{"compound": "tetragonal PtRh₂Zr", "space_group": "P4/mmm", "method": "r²SCAN", "B_0 [GPa]": 237}